Computed values

W3N (#182), at 6 GPa by DFT (PBEsol) => DOS within ~0.2 eV of E_F 0.521 states/eV per atom
ordered ZnS0.5Se0.5 (#8) by Stillinger-Weber (force field) => total energy minus that of the Cm configuration in which 44% of pairs are unlike 0.685 meV/atom
Mg2Hf4CN (#164) by SCAN => DOS within ~0.2 eV of E_F 0.488 states/eV per atom
Hf6SnBi2 (#190) by rMS-RPBEl => DOS within ~0.4 eV of E_F 0.654 states/eV per atom
La2NiO4 (Cmce), at 10 GPa by DFT (r2SCAN) => net magnetic moment μ 0.3 Bohr magnetons per atom
potassium sulfhydrate (#26) by GW (G₀W₀@r2SCAN) => theoretical electronic band gap 5.8 eV
Sr2CuWO6 (I4/m) by DFT (PBEsol) => DOS within ~0.2 eV of E_F 0.309 states/eV per atom
GaAl6BN8 (#156) by PET-OMat-S (machine-learned potential) => lowest ω_opt(Γ) (< 0 if imaginary) 84.36 1/cm